Calculated properties

## IrNb4Se10 in P-1
r2SCAN+rVV10 results
distance between the nearest niobium and selenium atoms: 2.46 Å
distance between the nearest iridium and selenium atoms: 2.53 Å

## Sc-Pd-Ag-Ga compound Sc₂PdAgGa₄ in #38
r²SCAN results
dNN(Ga–Ga): 2.53 Å
distance between the nearest palladium and gallium atoms: 2.56 Å
distance between the nearest silver and gallium atoms: 2.60 Å
distance between the nearest scandium and palladium atoms: 2.84 Å
distance between the nearest scandium and silver atoms: 2.87 Å

## Ba-Pd-Ag compound Ba₂PdAg in #11
r²SCAN results
distance between the nearest palladium and silver atoms: 2.92 Å
distance between the nearest barium and palladium atoms: 3.36 Å

## Ni-Au-In compound NiAuIn₂ in #44
r²SCAN results
distance between the nearest nickel and indium atoms: 2.61 Å
distance between the nearest nickel and gold atoms: 2.74 Å

## PtSeO₃ in #11
r2SCAN+rVV10 results
distance between the nearest selenium and oxygen atoms: 1.69 Å
distance between the nearest platinum and oxygen atoms: 2.00 Å

## Ba2CrTiO6 in I4/mmm
r2SCAN+U results
distance between the nearest chromium and oxygen atoms: 1.93 Å
distance between the nearest titanium and oxygen atoms: 1.97 Å
distance between the nearest barium and oxygen atoms: 2.79 Å

## Mo-Ni-Pt compound MoNi₂Pt₉ in #123
r²SCAN results
distance between the nearest nickel and platinum atoms: 2.70 Å
dNN(Pt–Pt): 2.74 Å
distance between the nearest molybdenum and platinum atoms: 2.75 Å

## Hf-Bi compound Hf₅Bi in #65
r²SCAN results
distance between the nearest hafnium and bismuth atoms: 3.08 Å
dNN(Hf–Hf): 3.08 Å

## magnesium vanadium oxide MgV₆O₁₅ in #1
r2SCAN+U results
distance between the nearest vanadium and oxygen atoms: 1.57 Å
distance between the nearest magnesium and oxygen atoms: 2.04 Å

## Y₆GeBi₂Te₃ in #12
r2SCAN+rVV10 results
distance between the nearest yttrium and germanium atoms: 2.85 Å
distance between the nearest yttrium and bismuth atoms: 3.07 Å
distance between the nearest yttrium and tellurium atoms: 3.07 Å

## FrAuUTe3 in Cmcm
r2SCAN+rVV10 results
distance between the nearest gold and tellurium atoms: 2.74 Å
distance between the nearest uranium and tellurium atoms: 3.05 Å
distance between the nearest francium and tellurium atoms: 3.88 Å

## Ni-Rh-Zn compound Ni₂RhZn₃ in #65
r²SCAN results
distance between the nearest nickel and zinc atoms: 2.46 Å
distance between the nearest rhodium and zinc atoms: 2.52 Å

## V2WIr3 in P4/mmm
r²SCAN results
distance between the nearest vanadium and iridium atoms: 2.66 Å
dNN(W–W): 2.75 Å

## YPdGa5 in P4/mmm
r²SCAN results
distance between the nearest palladium and gallium atoms: 2.57 Å
dNN(Ga–Ga): 2.74 Å
distance between the nearest yttrium and gallium atoms: 2.97 Å

## copper magnesium fluoride CuMgF₄ in #140
r²SCAN results
distance between the nearest copper and fluorine atoms: 1.90 Å
distance between the nearest magnesium and fluorine atoms: 2.15 Å

## Zr-Fe-Ag compound Zr₆Fe₂Ag in #71
r²SCAN results
dNN(Fe–Fe): 2.43 Å
distance between the nearest zirconium and iron atoms: 2.55 Å
distance between the nearest zirconium and silver atoms: 2.89 Å

## scandium platinum silicide ScPtSi₃ in #10
r²SCAN results
distance between the nearest platinum and silicon atoms: 2.32 Å
dNN(Si–Si): 2.34 Å
distance between the nearest scandium and silicon atoms: 2.95 Å

## cesium hexachloroprotactinate(IV) in #225
r2SCAN+rVV10 results
distance between the nearest protactinium and chlorine atoms: 2.64 Å
distance between the nearest cesium and chlorine atoms: 3.73 Å

## Sc-Rh-Au compound Sc₄Rh₃Au in #47
r²SCAN results
distance between the nearest scandium and rhodium atoms: 2.74 Å
distance between the nearest scandium and gold atoms: 2.83 Å

## La-Ag compound La₆Ag₅ in #71
r²SCAN results
distance between the nearest lanthanum and silver atoms: 3.22 Å

## Ca5P4 in Cmce
r²SCAN results
dNN(P–P): 2.28 Å
distance between the nearest calcium and phosphorus atoms: 2.87 Å

## AlLiKRbF₆ in #166
r²SCAN results
distance between the nearest aluminum and fluorine atoms: 1.80 Å
distance between the nearest lithium and fluorine atoms: 2.00 Å
distance between the nearest rubidium and fluorine atoms: 2.81 Å
distance between the nearest potassium and fluorine atoms: 2.82 Å

## Na2SrAsH in P4/mmm
r²SCAN results
distance between the nearest sodium and hydrogen atoms: 2.28 Å
distance between the nearest strontium and hydrogen atoms: 2.55 Å
distance between the nearest strontium and arsenic atoms: 3.23 Å

## La-Ag-Zn compound La₈AgZn₂ in #12
r²SCAN results
distance between the nearest lanthanum and zinc atoms: 3.02 Å
distance between the nearest lanthanum and silver atoms: 3.18 Å